First-principles data

We ran HSE12 on Bi1 Ir4 P4 Sb3 (No. 1) (remark: doubtful: it includes the strain energy of another functional's geometry) and found that its ΔE$_{mix}$ vs. P21/c IrSbP and P21/c IrBiP is 6.648 meV per atom.